Computed values

When Sc$_{2}$C (discandium carbide) [P$\bar{3}$m1] is calculated with PBEsol, the average volume per atom is 17.6 A^3/atom.
We ran MACE-MPA-0 (machine-learned potential) on CoAuZn3 [P3m1] and found that its average volume per atom is 15.8 A^3/atom.
When Au$_{2}$ZnSnTe$_{4}$ (gold zinc tin telluride) [I$\bar{4}$2m] is calculated with r2SCAN, the average volume per atom is 31.6 A^3/atom.
When LiGaTe$_{2}$ (lithium gallium telluride) [P4/mmm] is calculated with PET-MAD-S 1.6 (machine-learned potential), the average volume per atom is 25.1 A^3/atom.